Simulation summary

Crystal & Space group & Method & Result \\
\hline
rhombohedral Li$_6$BiP & R$\bar{3}$m, rhombohedral & r2SCAN shifted to the HSE06 gap & static index of refraction (electronic only) 2.93; electronic contribution to the dielectric constant 8.60; optical constant n at 589 nm 3.37; long-wavelength birefringence 0.013; refractive-index anisotropy at 589 nm 0.018; absorption threshold for vertical transitions at α = 1 μm⁻¹ 2.50 eV \\
tetragonal Ag$_2$MgO$_4$ & I4$_1$/a, tetragonal & r2SCAN shifted to the HSE06 gap & static index of refraction (electronic only) 2.79; electronic contribution to the dielectric constant 7.76; optical constant n at 589 nm 3.17; long-wavelength birefringence 0.329; refractive-index anisotropy at 589 nm 0.384; absorption threshold for vertical transitions at α = 1 μm⁻¹ 2.57 eV \\
orthorhombic Rb$_2$NiP$_2$ & Cmcm, orthorhombic & r2SCAN+rVV10 shifted to the HSE06 gap & static index of refraction (electronic only) 2.54; electronic contribution to the dielectric constant 6.45; optical constant n at 589 nm 3.05; long-wavelength birefringence 0.338; refractive-index anisotropy at 589 nm 0.739; absorption threshold for vertical transitions at α = 1 μm⁻¹ 2.28 eV \\
monoclinic Na$_3$CeSc$_2$S$_6$ & C2/m, monoclinic & r2SCAN shifted to the HSE06 gap & static index of refraction (electronic only) 2.12; electronic contribution to the dielectric constant 4.51; optical constant n at 589 nm 2.20; long-wavelength birefringence 0.125; refractive-index anisotropy at 589 nm 0.151; absorption threshold for vertical transitions at α = 1 μm⁻¹ 2.65 eV \\
Cs3NaTh2S6 & C2/m & r2SCAN+rVV10 shifted to the HSE06 gap & static index of refraction (electronic only) 2.12; electronic contribution to the dielectric constant 4.49; optical constant n at 589 nm 2.21; long-wavelength birefringence 0.045; refractive-index anisotropy at 589 nm 0.058; Abbe number 17 \\
monoclinic InAl$_2$N$_3$ & Cc, monoclinic & r2SCAN shifted to the HSE06 gap & static index of refraction (electronic only) 2.19; electronic contribution to the dielectric constant 4.79; optical constant n at 589 nm 2.26; long-wavelength birefringence 0.033; refractive-index anisotropy at 589 nm 0.037; Abbe number 21 \\
C7H17NO2Si & P21 & r2SCAN+rVV10 shifted to the HSE06 gap & static index of refraction (electronic only) 1.58; electronic contribution to the dielectric constant 2.48; optical constant n at 589 nm 1.59; long-wavelength birefringence 0.052; refractive-index anisotropy at 589 nm 0.055; Abbe number 62 \\
monoclinic Tl$_3$Cu$_3$V$_2$S$_8$ & C2, monoclinic & r2SCAN shifted to the HSE06 gap & static index of refraction (electronic only) 2.67; electronic contribution to the dielectric constant 7.13; optical constant n at 589 nm 3.11; long-wavelength birefringence 0.156; refractive-index anisotropy at 589 nm 0.229; absorption threshold for vertical transitions at α = 1 μm⁻¹ 2.19 eV \\